{"compound": "Mg6Ga5Al", "space_group": "Immm", "method": "r2SCAN", "ε″ (interband, 0.5 eV)": 117, "ε″ (interband, 0.75 eV)": 31, "ε″ (interband, 1 eV)": 25, "ε″ (interband, 1.25 eV)": 39, "ε″ (interband, 1.5 eV)": 18, "ε″ (interband, 2 eV)": 21}
{"compound": "NbCuSn", "space_group": "Pnma", "method": "r2SCAN", "ε″ (interband, 3 eV)": 15, "ε″ (interband, 5 eV)": 13}
{"compound": "NiRh2Ir2", "space_group": "Immm", "method": "r2SCAN", "ε″ (interband, 0.5 eV)": 212, "ε″ (interband, 0.75 eV)": 141, "ε″ (interband, 1 eV)": 97, "ε″ (interband, 1.25 eV)": 62, "ε″ (interband, 1.5 eV)": 49, "ε″ (interband, 2 eV)": 36}
{"compound": "La2RuAgZn", "space_group": "P21/m", "method": "r2SCAN", "ε″ (interband, 0.5 eV)": 71, "ε″ (interband, 0.75 eV)": 49, "ε″ (interband, 1 eV)": 37, "ε″ (interband, 1.25 eV)": 30, "ε″ (interband, 1.5 eV)": 26, "ε″ (interband, 2 eV)": 22}
{"compound": "MgIrGe", "space_group": "P-62m", "method": "r2SCAN", "ε″ (interband, 0.5 eV)": 28, "ε″ (interband, 0.75 eV)": 18, "ε″ (interband, 1 eV)": 14, "ε″ (interband, 1.25 eV)": 19, "ε″ (interband, 1.5 eV)": 18, "ε″ (interband, 2 eV)": 22}
{"compound": "ordered CaMg0.8Zn0.2", "space_group": "P4/mmm", "method": "r2SCAN", "ε″ (interband, 0.5 eV)": 20, "ε″ (interband, 0.75 eV)": 6.0, "ε″ (interband, 1 eV)": 5.2, "ε″ (interband, 1.25 eV)": 10, "ε″ (interband, 1.5 eV)": 8.9, "ε″ (interband, 2 eV)": 9.7}
{"compound": "La2CoRhN", "space_group": "P4/mmm", "method": "r2SCAN", "ε″ (interband, 3 eV)": 11, "ε″ (interband, 5 eV)": 7.9}
{"compound": "ErOsB4", "space_group": "Pbam", "method": "r2SCAN", "ε″ (interband, 3 eV)": 13, "ε″ (interband, 5 eV)": 12}
{"compound": "MgTiCuIn", "space_group": "P4mm", "method": "r2SCAN", "ε″ (interband, 0.5 eV)": 43, "ε″ (interband, 0.75 eV)": 38, "ε″ (interband, 1 eV)": 33, "ε″ (interband, 1.25 eV)": 24, "ε″ (interband, 1.5 eV)": 20, "ε″ (interband, 2 eV)": 26}
{"compound": "LaGa", "space_group": "Pm-3m", "method": "r2SCAN", "ε″ (interband, 3 eV)": 11, "ε″ (interband, 5 eV)": 6.5}
{"compound": "Sr2AuZnSn2", "space_group": "P-6m2", "method": "r2SCAN", "ε″ (interband, 3 eV)": 5.6, "ε″ (interband, 5 eV)": 5.6}
{"compound": "Ti8C5O3", "space_group": "R-3m", "method": "r2SCAN", "ε″ (interband, 0.5 eV)": 62, "ε″ (interband, 0.75 eV)": 23, "ε″ (interband, 1 eV)": 11, "ε″ (interband, 1.25 eV)": 11, "ε″ (interband, 1.5 eV)": 14, "ε″ (interband, 2 eV)": 9.3}
{"compound": "Ti3MoC4", "space_group": "R-3m", "method": "r2SCAN", "ε″ (interband, 0.5 eV)": 23, "ε″ (interband, 0.75 eV)": 66, "ε″ (interband, 1 eV)": 41, "ε″ (interband, 1.25 eV)": 20, "ε″ (interband, 1.5 eV)": 16, "ε″ (interband, 2 eV)": 14}
{"compound": "Mg8Ag2In", "space_group": "Imm2", "method": "r2SCAN", "ε″ (interband, 3 eV)": 5.9, "ε″ (interband, 5 eV)": 1.2}
{"compound": "Zr2PtGa2", "space_group": "C2/m", "method": "r2SCAN", "ε″ (interband, 3 eV)": 13, "ε″ (interband, 5 eV)": 10}
{"compound": "La2YCBi", "space_group": "P4/mmm", "method": "r²SCAN+rVV10", "ε″ (interband, 3 eV)": 12, "ε″ (interband, 5 eV)": 7.5}
{"compound": "Ca4AgAl", "space_group": "P4/mmm", "method": "r2SCAN", "ε″ (interband, 3 eV)": 4.4, "ε″ (interband, 5 eV)": 2.7}
{"compound": "CaRuB", "space_group": "P-6m2", "method": "r2SCAN", "ε″ (interband, 3 eV)": 11, "ε″ (interband, 5 eV)": 5.6}
{"compound": "TiPtGa2", "space_group": "P4/mmm", "method": "r2SCAN", "ε″ (interband, 0.5 eV)": 27, "ε″ (interband, 0.75 eV)": 40, "ε″ (interband, 1 eV)": 38, "ε″ (interband, 1.25 eV)": 27, "ε″ (interband, 1.5 eV)": 23, "ε″ (interband, 2 eV)": 18}
{"compound": "Hf4S", "space_group": "P2/c", "method": "r2SCAN", "ε″ (interband, 3 eV)": 13, "ε″ (interband, 5 eV)": 7.8}
{"compound": "MoAlB MAB phase", "space_group": "Cmcm", "method": "r2SCAN", "ε″ (interband, 3 eV)": 20, "ε″ (interband, 5 eV)": 18}
{"compound": "Y2AlSb", "space_group": "Amm2", "method": "r²SCAN+rVV10", "ε″ (interband, 0.5 eV)": 14, "ε″ (interband, 0.75 eV)": 32, "ε″ (interband, 1 eV)": 20, "ε″ (interband, 1.25 eV)": 12, "ε″ (interband, 1.5 eV)": 10, "ε″ (interband, 2 eV)": 11}
{"compound": "Co2AuTe4", "space_group": "Fd-3m", "method": "r2SCAN", "ε″ (interband, 3 eV)": 12, "ε″ (interband, 5 eV)": 7.3}
{"compound": "CaAu6Al3", "space_group": "P1", "method": "r2SCAN", "ε″ (interband, 0.5 eV)": 147, "ε″ (interband, 0.75 eV)": 86, "ε″ (interband, 1 eV)": 57, "ε″ (interband, 1.25 eV)": 40, "ε″ (interband, 1.5 eV)": 28, "ε″ (interband, 2 eV)": 16}